## B2 MnPd [Pm-3m]
LDA results
density of states within about 0.4 eV of the Fermi level: 0.631 states/eV per atom
largest spin moment on one atom: 3.779 μB
experiment: MnPd (CuAuI type, P4/mmm): ordered moment 4.4 μB (for Mn, 298 K, neutron diffraction)

## Ta2Si4C3Ge3 [P3m1]
LDA results
density of states within about 0.4 eV of the Fermi level: 0.326 states/eV per atom